Simulation summary

Task: estimate the r2SCAN on HSE06 geometries result for the complex formed by the F interstitial and substitutional Zn in diamond cubic silicon (Fd-3m) (charge 0, spin 1/2, about Cs symmetry, nucleus: Si with 4 Si at 2.35 to 2.36 Å, 3.68 Å from the atom with the most spin) (remark: the isotropic part lacks core polarization).
Answer: isotropic part of the ²⁹Si hyperfine tensor -24.6 MHz and anisotropic ²⁹Si hyperfine constant b (A∥ = a + 2b) -5.83 MHz